Calculated properties

## orthorhombic ordered Sr2Cu3Al0.5Ga0.5 in Fmm2
PET-OMAD-S (machine-learned potential) results
softest optical mode frequency at q = 0 (negative if unstable): 53.35 cm⁻¹

## tetragonal Al3Rh3Co2 in P4/mmm
DFT (r2SCAN) results
cell volume per atom: 12.9 Å³ per atom

## orthorhombic V2CrCN2 in Fmmm, under biaxial strain of +1% in the (001) plane
MACE-MPA-0 (machine-learned potential) results
cell volume per atom: 8.6 Å³ per atom

## rhombohedral Y4La in R-3m
PET-OMat-S (machine-learned potential) results
remark: without LO-TO splitting
maximum zone-center phonon frequency (no LO-TO splitting): 128 cm⁻¹